First-principles data

Formula & Symmetry & Method & Volume [Å³ per atom] \\
\hline
Au3InBi2 & I4/mmm & SevenNet-0 (machine-learned potential) & 26.1 \\